K8SnSi3O12 (space group Pm) / SevenNet-0+D3(BJ) (machine-learned potential) (remark: doubtful: the cell and its end members may not have kept one structure) / ΔE_mix vs. Pnma K2SnO3 and Pnma K2SiO3 37.50 meV atom⁻¹